| Compound | Space group | Theory | Atomic volume [Å³ per atom] |
|---|---|---|---|
| CNbV2 | Cmcm | HSE06 hybrid DFT | 12 |